Q: What does DFT-r2SCAN give for SrBiO2Cl [Cmcm]?
A: The main component V_zz of the EFG tensor at Sr is 3.82 ×10²¹ V/m², the asymmetry parameter of the electric field gradient at Sr is 0.33, the magnitude of the Sr quadrupole coupling constant is 28.2 MHz, the frequency of the uppermost Sr NQR line is 4.65 MHz, the main component V_zz of the EFG tensor at Bi is -42.5 ×10²¹ V/m² and the asymmetry parameter of the electric field gradient at Bi is 0.30.